Formula; Symmetry; System; Functional; Remark; Result
Na2SiN2; C2/m; -; HSE06; doubtful; cell volume per atom 15.7 Å³ per atom
Sn2Ti5ZrO; Cm; -; r2SCAN; -; theoretical band gap 0.00 eV
Zr4IrPdP2; Pm; -; PET-OMat-S (machine-learned potential); -; lowest Γ-point phonon frequency excluding acoustic modes (imaginary reported as negative) 87.64 1/cm
InPd4Ni; Cmmm; under 1.5 GPa; HSE06; -; "D(E) averaged from about 0.2 eV below to about 0.2 eV above EF 0.269 states/eV per atom; degree of spin polarisation around EF -1.37 %; largest local spin magnetic moment μ_spin 0.991 μB"
Sc2S2Se; R3m; -; HSE06+D3(BJ); -; electron band mass 0.54 m_e
PbHf6As2; P3; -; r2SCAN; -; D(E) averaged from about 0.4 eV below to about 0.4 eV above EF 0.471 states/eV per atom
B-tantala; -; (001)-plane biaxial strain: +1%; PBEsol; -; "elastic strain energy 1.667 meV/atom; average in-plane stress (σxx + σyy)/2 (tensile > 0) 2.705 GPa"
NbNiSi3; Cmmm; +1.6% uniaxial strain along [001], other dimensions held; PBEsol; -; "D(E) averaged from about 0.2 eV below to about 0.2 eV above EF 0.498 states/eV per atom; elastic strain energy 2.754 meV/atom; uniaxial stress (tension positive) 3.825 GPa"
Cr3Pt5; P4/mmm; on the lattice of V3Pt5; r2SCAN+rVV10; -; "D(E) averaged from about 0.2 eV below to about 0.2 eV above EF 0.973 states/eV per atom; degree of spin polarisation around EF 57.32 %; largest local spin magnetic moment μ_spin 2.897 μB"
ZrMnLiS4; Imma; -; PBEsol; -; total magnetic moment per atom 0.53 μB/atom
carbon ditelluride; P42/mnm; under 1 GPa; B3PW91; -; theoretical band gap 1.52 eV
Ni2CeP2; I4/mmm; (100)-plane biaxial strain: -1.6%; PBEsol; -; theoretical band gap 0.00 eV
beta-beryllia; -; -; LDA (VWN); -; electron band mass 0.61 m_e
Rb2VBr5; I4mm; -; HSE06; -; total magnetic moment per atom 0.25 μB/atom
PtN2; Pa-3; +1% uniaxial strain along [001]; r2SCAN; -; cell volume per atom 9.4 Å³ per atom
Sn4TeS7; P3m1; (0001)-plane biaxial strain: -1.5%; r2SCAN+D3(BJ); without LO-TO splitting; highest-frequency Γ mode without LO–TO splitting 340 1/cm